adsorbate-free TiN(100) paired with non-crystalline SiO2 bearing 4.1 OH per square nanometre, initial uptake of tricarbonyl(trimethylenemethane)ruthenium after the inhibitor N,N-dimethylaniline (100 Pa; a full layer wherever it stays), under 10 Pa of precursor
functional: transition-state theory on r2SCAN+rVV10 (no better than guessing on published processes)
remark: this method missed its lab check on sticking probabilities; first steps on ideal surfaces, not a film's selectivity; one patch of a glass that a learned potential made; the reference surface relaxed to a lower form; the slab has a lower form; this approach missed its lab check on selectivity
log10 of the uptake rate on TiN(100) over that on SiO2 (150 °C): 7.2